Simulation summary

When the recoil ejection of HfS from the surface of rearranged form of bare monoclinic HfO2(001), then modified (O replaced by S: 11.4 per nm²) (kick along the outward normal to the group HfS as a whole with ligands that it shared with its neighbours, which has 2 Hf-O, 4 Hf-S and 2 S-Hf bonds to the surface and whose Hf lies 1.36 Å below the highest atom, 1.06 nm² cell at 0 K, one trajectory after a recoil of 19.54 eV) is calculated with r2SCAN molecular dynamics, the Δz(HfS, t = 106.32 fs) is 3.57 Å, the Δz(HfS, t = 127.17 fs) is 4.06 Å, the Δz(HfS, t = 151.03 fs) is 4.55 Å, the Δz(HfS, t = 178.03 fs) is 5.02 Å, the Δz(HfS, t = 211.03 fs) is 5.51 Å and the Δz(HfS, t = 253.03 fs) is 6.02 Å.
We ran r2SCAN molecular dynamics on one impact of a neutral 50 eV Ar atom on α-cristobalite SiO2(101) with 4.9 single silanols per nm² (incident along the normal, aimed at a point 0.1 Å from the highest Si atom, on a line that passes 0.87 Å from O at the top and 1.68 Å from H 0.1 Å above the top, slab at 0 K, depths below the host's highest atom, negative above it) (remark: one trajectory, not a mean) and found that its nearest-neighbor distance dNN of the projectile at 27.4 fs is 1.59 Å, its nearest-neighbor distance dNN of the projectile at 37 fs is 1.85 Å, its nearest-neighbor distance dNN of the projectile at 65.1 fs is 3.07 Å, its nearest-neighbor distance dNN of the projectile at 91.9 fs is 2.87 Å, its nearest-neighbor distance dNN of the projectile at 133.4 fs is 2.97 Å and its nearest-neighbor distance dNN of the projectile at 161 fs is 3.53 Å.